crystal  system  method  remark  stable charge state across the a-Si3N4 band gap [e]
N dangling bond (backed by two Si) with added H near the interface of SiO2 on Si3N4 (model 2)  1.2 Å from interface 2 on the amorphous Si3N4 side  HISS  one site in one model; shallow levels aren't counted; a lower structure may be missing  0.00